Simulation summary

GeSi₃ (space group P2/m)
functional: DFT (LDA)
maximum zone-centre vibrational frequency of the computational cell: 505.2 cm-1

HfZrSe10 (space group Amm2)
functional: optB88-vdW
maximum zone-centre vibrational frequency of the computational cell: 289.1 cm-1
alloy formation enthalpy from the Cmcm parent compounds ZrSe₅ and HfSe₅: 0.065 meV/atom